Computed values

Calculations on HCOOH on a hydroxylated hexagonal La2O3(0001) slab with 10.0 surface OH per nm² (molecular adsorbate, areal density 0.83 nm⁻²) with r²SCAN+rVV10 (remark: one of several forms of this termination; the surface is metastable, as it has a lower form; at best metastable, as a reacted form is lower in r2SCAN+rVV10; a bond of the surface opens) yield a shortest interfacial O-La bond, adsorbate O to substrate La of 2.60 Å, a shortest interfacial C-O bond, adsorbate C to substrate O of 1.51 Å, a shortest H-bond length, O-H···O, measured from the adsorbate's H to the acceptor O of 1.73 Å, a largest Δd(C-O) on adsorption of 0.110 Å, a largest Δd(O-H) on adsorption of 0.025 Å and a largest Δd(C-H) on adsorption of 0.006 Å.